At the r²SCAN level, Cl at the Σ13 (510)[001] symmetric tilt grain boundary in bcc Mo (one solute atom per 0.76 nm²) (remark: this method missed its lab check) shows an energy change on moving the solute from a substitutional site in bulk Mo to the most stable segregation site of -2.56 eV.